DFT results

crystal & symmetry & theory & remark & result \\
\hline
Hg₄Zn₄Se₃S₅ & P1 & LDA & - & volume 23 Å³/atom \\
InAlN2 & P3m1 & PBEsol+D3 & - & volume 13 Å³/atom \\
Sc₄NbV₃Si₄ & I4̄2m & r²SCAN & - & net moment 0.2 μB/atom \\
Sr₃CaAu₄Sb₄ & Fmm2 & HSE06 & doubtful: the cell and its end members may not have kept one structure & energy of mixing from SrAuSb and CaAuSb in the P-6m2 structure 4.327 meV/atom \\